DFT results

PBEsol run on NaAuCo₂O₄ [C2/m] (remark: doubtful: the cell and its end members may not have kept one structure) finished: alloy formation enthalpy from the P63/mmc parent compounds AuCoO₂ and NaCoO₂ = 93.73 meV/atom